Q: What does PBE give for a Nb_i (q = 0) center in yttrium tantalum niobium oxide (Y2TaNbO8) (No. 5) (24-atom simulation cell)?
A: The cell spin magnetic moment is 1 μ_B and the maximum spin magnetic moment on a single atom is 0.319 μ_B.

Task: estimate the r2SCAN result for Cl substituting for S in Li2S (Immm) (under +3.6% of biaxial strain in the (110) plane, 1 in 16) (remark: doubtful).
Answer: cell spin magnetic moment 0.001 μ_B and maximum spin magnetic moment on a single atom 0.000 μ_B

Task: estimate the LDA result for N substituting for O (next to 1 Ga and 3 Mg) in AlGaMgO4 (R3m) (6.25% N).
Answer: cell spin magnetic moment 1 μ_B and maximum spin magnetic moment on a single atom 0.744 μ_B

Q: What does PBE give for a Sb_Al (q = 0) center (site 1 of 3) in In2Al3AsSb4 (No. 8) (30-atom simulation cell) (remark: doubtful)?
A: The cell spin magnetic moment is 0.220 μ_B and the maximum spin magnetic moment on a single atom is 0.017 μ_B.

Task: estimate the PBEsol result for an In_Pb center (8-fold site) in alpha-lead orthovanadate (No. 5) (1 out of 6) (remark: doubtful: the moment doesn't fit the electron count, so bands are partly filled on this k-mesh).
Answer: cell spin magnetic moment 0.689 μ_B and maximum spin magnetic moment on a single atom 0.203 μ_B

Task: estimate the LDA result for a neutral Y vacancy in YSc3O6 (R3) (40-atom cell).
Answer: cell spin magnetic moment 3 μ_B and maximum spin magnetic moment on a single atom 0.561 μ_B

Q: What does PBE give for F substituting for O (next to 3 Mn) in Mn3BiO8 (R-3m) (1 in 16) (remark: doubtful: the moment doesn't fit the electron count, so bands are partly filled on this k-mesh)?
A: The cell spin magnetic moment is 16.84 μ_B and the maximum spin magnetic moment on a single atom is 2.705 μ_B.

Task: estimate the LDA result for a Cl_O center (next to 1 Al and 3 Ga) in aluminum indium gallium oxide (Al2InGaO6) (No. 164) (with 16.7% chlorine) (remark: doubtful).
Answer: cell spin magnetic moment 0.370 μ_B and maximum spin magnetic moment on a single atom 0.149 μ_B

Q: What does r²SCAN+D3(BJ) give for a N_O center (4-fold site) in SnSiO4 (No. 65) (12.5% N doping, +3% biaxial strain in the (010) plane ({110} in the parent tetragonal cell))?
A: The cell spin magnetic moment is 1 μ_B and the maximum spin magnetic moment on a single atom is 0.343 μ_B.

Task: estimate the PBEsol result for an Ag_Ge center in germania (GeO2) (No. 141) (1 out of 10).
Answer: cell spin magnetic moment 1 μ_B and maximum spin magnetic moment on a single atom 0.332 μ_B

Q: What does PBE give for a Ga_i (q = 0) center in wurtzite gallium nitride (36-atom simulation cell)?
A: The cell spin magnetic moment is 0.925 μ_B and the maximum spin magnetic moment on a single atom is 0.118 μ_B.

Task: estimate the r2SCAN result for a Cu_i (q = 0) center in chromium(II,III) fluoride (Cr2F5) (No. 15) (28-atom simulation cell).
Answer: cell spin magnetic moment 29 μ_B and maximum spin magnetic moment on a single atom 3.067 μ_B